Simulation summary

La8Ag2Al (C2/m), (110) surface, 9.8 Å film
functional: PBEsol
N(E) within ~0.2 eV of E_F: 1.366 states/eV per atom

NbAu (100) surface (Cmme), film thickness 7.2 Å
functional: r²SCAN+D3(BJ)
N(E) within ~0.2 eV of E_F: 0.610 states/eV per atom

MgHfAs2 (10-10) surface (R-3m), film thickness 6.6 Å
functional: LDA
N(E) within ~0.2 eV of E_F: 0.413 states/eV per atom

UNiSb2 (101) surface (P4/nmm), film thickness 7.7 Å
functional: r2SCAN
N(E) within ~0.2 eV of E_F: 1.026 states/eV per atom
spin polarization around the Fermi energy: 31.28 %
maximum local spin moment: 2.512 μ_B

CoIn2 (100) surface (Fddd), film thickness 6.4 Å
functional: r2SCAN
remark: doubtful
N(E) within ~0.2 eV of E_F: 0.439 states/eV per atom
spin polarization around the Fermi energy: 9.67 %

CoMnS3 (100) surface (P21/m), film thickness 11.3 Å
functional: HISS
N(E) within ~0.2 eV of E_F: 0.126 states/eV per atom
spin polarization around the Fermi energy: 100 %
maximum local spin moment: 3.680 μ_B

MgVN2 (11-20) surface (R-3m), film thickness 4.3 Å
functional: PBEsol
N(E) within ~0.2 eV of E_F: 0.312 states/eV per atom
maximum local spin moment: 0.000 μ_B

HfTiZnGa (100) surface (I-4m2), film thickness 4.1 Å
functional: PBEsol
N(E) within ~0.2 eV of E_F: 1.958 states/eV per atom

V2RhGa (I4/mmm)
functional: HSEsol
N(E) within ~0.2 eV of E_F: 0.336 states/eV per atom

AuAl (100) surface (Pnma), film thickness 15.5 Å
functional: v2-sregTM
N(E) within ~0.2 eV of E_F: 0.285 states/eV per atom

FeNiZn2 (P4/mmm), (110) surface, 5.5 Å film
functional: HSE12s
N(E) within ~0.2 eV of E_F: 0.362 states/eV per atom
spin polarization around the Fermi energy: -23.82 %
maximum local spin moment: 3.362 μ_B

IrRhAl4 (C2/m)
functional: r²SCAN+SOC
N(E) within ~0.2 eV of E_F: 0.196 states/eV per atom

Y2CuTe (Cmcm)
functional: TASK
N(E) within ~0.2 eV of E_F: 0.458 states/eV per atom

TiTaMoRh (F-43m), (110) surface, 4.4 Å film
functional: MGGAC
N(E) within ~0.2 eV of E_F: 0.698 states/eV per atom

Sc2GeSe (R-3m)
functional: LDA
N(E) within ~0.2 eV of E_F: 0.250 states/eV per atom
average v_F: 5.039 10⁵ m/s

Co4Pt5Zn (110) surface (P4/mmm), film thickness 5.7 Å
functional: WC
N(E) within ~0.2 eV of E_F: 1.466 states/eV per atom
maximum local spin moment: 2.075 μ_B

Ho2SbO2 (I4/mmm)
functional: r2SCAN
N(E) within ~0.2 eV of E_F: 1.804 states/eV per atom
spin polarization around the Fermi energy: -93.31 %
maximum local spin moment: 3.769 μ_B

BaYPt2 (P4/mmm), (110) surface, 10.1 Å film
functional: r2SCAN
remark: doubtful
N(E) within ~0.2 eV of E_F: 0.474 states/eV per atom

SrSc4Zn5, film, in (110) orientation,, slab thickness of about 7 Å, indexed in the ordered cell, Sr atoms nearest the surface replaced with Ba
functional: r2SCAN
N(E) within ~0.2 eV of E_F: 0.760 states/eV per atom

ZrAgAl (10-10) surface (P-62m), film thickness 5.9 Å
functional: r²SCAN+SOC
N(E) within ~0.2 eV of E_F: 1.157 states/eV per atom

CaScZnGa (F-43m)
functional: HSE06
N(E) within ~0.2 eV of E_F: 0.382 states/eV per atom
average v_F: 5.791 10⁵ m/s

ScHfCo2 (110) surface (P4/mmm), film thickness 4.4 Å
functional: r2SCAN
N(E) within ~0.2 eV of E_F: 0.831 states/eV per atom
spin polarization around the Fermi energy: -40.23 %
maximum local spin moment: 1.114 μ_B

CoPt2Pd (110) surface (P4/mmm), film thickness 7.6 Å
functional: BEEF-vdW
N(E) within ~0.2 eV of E_F: 1.207 states/eV per atom
spin polarization around the Fermi energy: -42.71 %
maximum local spin moment: 2.079 μ_B

Ti5Nb (010) surface (Amm2), film thickness 9.8 Å
functional: r²SCAN+SOC
N(E) within ~0.2 eV of E_F: 1.267 states/eV per atom